DFT results

C5H4Et adsorbed on Rh(100), 1.16 nm² cell
functional: RPBE//rev-vdW-DF2
remark: not checked against measurements
average formation energy per adsorbate at a coverage of 0.9 nm⁻², relative to gas-phase CH4 and H2: 6.72 eV
average formation energy per adsorbate at a coverage of 1.7 nm⁻², relative to gas-phase CH4 and H2: 6.92 eV
average formation energy per adsorbate at a coverage of 2.6 nm⁻², relative to gas-phase CH4 and H2: 7.25 eV
average formation energy per adsorbate at a coverage of 3.4 nm⁻², relative to gas-phase CH4 and H2: 7.81 eV

an adlayer of N(CH3)2 on Al/Ru-terminated RuAl(110), 1.01 nm² cell
functional: rev-vdW-DF2
remark: not checked against measurements; the surface itself rearranges; a forced packing, past saturation
average formation energy ΔE_form per adsorbed species at 6.9 adsorbates/nm², with gaseous CH4, NH3 and H2 as references: 2.47 eV